Compound & Space group & System & Method & Remark & Result \\
\hline
amorphous SiO2 surface bearing 4.1 OH groups per nm² & - & reaction [C4H9O3P]H* + Mo(NtBu)2(NMe2)2 → [C4H9O3P]Mo(NtBu)2(NMe2)* + HNMe2 (Mo(NtBu)2(NMe2)2 = bis(tert-butylimido)bis(dimethylamido)molybdenum) at a full inhibitor layer of butylphosphonic acid (bound by BuPO3H2 + OH* → PC4H10O3* + H2O; 3.4 per nm²), lateral cell area 1.45 nm², under 10 Pa of gas & transition-state theory on optB88-vdW//r2SCAN+rVV10 & not checked against measurements; from a constrained structure, not a true saddle; one patch of a glass that a learned potential made; the slab has a lower form; with estimated vibrations & common logarithm of the forward reaction rate coefficient (per second, from the adsorbed state) at 250 °C 8.1; base-10 logarithm of the reactive sticking coefficient, 250 °C -0.5 \\
t-Hf0.5Zr0.5O2:Al (P42/nmc) with 12.5% Al on the cation sublattice and 3.12% charge-compensating V_O on the O sublattice & - & fully relaxed Hf14Zr14Al4O62 supercell, one special quasi-random structure & r²SCAN & the same calculation in r2SCAN+rVV10 missed its lab check; the tetragonal cell is distorted, and is tetragonal only on average & εr^S (static, mean) 25.7; smallest principal component of the clamped static dielectric tensor 21.0; intermediate principal component of the static permittivity tensor (clamped) 26.5; maximum principal value of the clamped static dielectric tensor (constant strain) 29.6 \\
acetylacetonate adlayer on the Al/Ir-terminated IrAl(110) slab & - & 1.02 nm² cell, acac: acetylacetonate & rev-vdW-DF2 & the surface itself rearranges & Φ(θ = 2.9 nm⁻²) 3.43 eV; mean net charge per adsorbate from Bader analysis, coverage 2.9 per nm² -1.53 e \\
triclinic HfZrO4 & P-1 & W-on-Zr substitution, ordered phase of the alloy & r2SCAN with HSE06 band edges & - & zero-phonon line for hole capture in charge state +1 2.85 eV; Franck–Condon shift for hole capture at charge +1 0.86 eV; average vibrational quantum for hole capture by a center of charge +1 78 meV; lower bound on the electron–phonon coupling strength (Huang–Rhys S) for hole capture at defect charge +1 11.0; classical activation barrier to radiationless hole capture at a centre of charge +1 1.15 eV; PL FWHM (300 K, hole capture, initial charge +1) 0.64 eV \\
amorphous InGaZnO4 of low density (5.24 g/cm³) & - & O atom (bonded to 1 In, 1 Ga and 1 Zn; 3.17 Å from the defect) at an O vacancy holding two H (charge 0; as two H on metals; the missing O was bonded to 2 In and 2 Zn; nearest metals In at 1.9 Å, In at 2.2 Å, Zn at 2.3 Å, Zn at 2.3 Å and Ga at 3.4 Å) & r²SCAN & not checked against measurements; a learned potential made the glass; with the core hole its sign may differ & initial-state O 1s core-level shift (CLS) from the mean O binding energy in the defect-free film -0.28 eV; initial-state O 1s core-level binding energy shift relative to the same atom in the defect-free structure 0.13 eV \\
Cl2 on Si(100)-(2×1) with each dimer atom capped by a single Cl & - & coverage 0.85 per nm², reacted: split into 2 × Cl (on Si), 1 Cl-Cl bond opened & ωB97M-V//r2SCAN+rVV10 & not checked against measurements; other products may be lower & reaction energy for chemisorption from the gas, with reaction at the surface (negative = exothermic) -1.76 eV \\
monoclinic HfO2 & P21/c & Mo in an interstitial position, overall spin moment 1 μB when the defect charge is +3, 2 μB when it is +2, metastable arrangement when it is +3 & HSE & the host also self-traps holes; such values missed their lab check & PL FWHM (0 K, hole capture, initial charge +2) 0.52 eV \\
bare Ru(0001) & - & reaction [C5H14NSi]* + Hf(NMe2)4 → NMe2* + [C5H14NSi]Hf(NMe2)3* (Hf(NMe2)4 = tetrakis(dimethylamido)hafnium) at a full inhibitor layer of (dimethylamino)trimethylsilane (bound by SiMe3(NMe2) → SiC5H14N* + ½ H2; 1.9 per nm²), 1.57 nm² cell, gas at 10 Pa & transition-state theory on rev-vdW-DF2//r2SCAN+rVV10 & not checked against measurements; from a constrained structure, not a true saddle; the product can fall back, so it assumes a further step that takes 1 s; with estimated vibrations & log10(net TOF / s⁻¹) at 150 °C, without competing reactions -25.0; log10(net TOF / s⁻¹) at 250 °C, without competing reactions -22.7; log10(net TOF / s⁻¹) at 350 °C, without competing reactions -22.2 \\
hexafluorobutadiene adsorbed on β-Si3N4(0001) with 6.0 OH and 6.0 NH per nm² & - & non-dissociative adsorption, θ = 0.67 nm⁻² & r2SCAN+rVV10 & the surface is metastable, as it has a lower form & net Bader charge of the adsorbate -0.02 e; ΔE_vac on adsorption -0.16 eV \\
an isolated pair of neutral Sc and Ta atoms & - & lowest electronic state found, spin-unrestricted & scalar-relativistic r2SCAN & - & expectation value of the total spin-squared operator S² at r = 2.2 Å 2.06 \\
t-Hf0.75Zr0.25O2 (P42/nmc) & - & fully relaxed Hf24Zr8O64 supercell, one special quasi-random structure & GGA-PBEsol & the same calculation in r2SCAN+rVV10 missed its lab check & energy relative to the polar orthorhombic Pca2_1 phase 62.8 meV per formula unit \\
gaseous SnH2Cl⁻ & - & singlet, anion of: chlorodihydridotin & ωB97X-D3(BJ) & - & Sn(center)–H(ligand) distance 1.788 Å; internuclear separation R(Sn–Cl) 2.511 Å; bond angle ∠(Cl–Sn–H) 94 deg; angle H-Sn-H 92 deg \\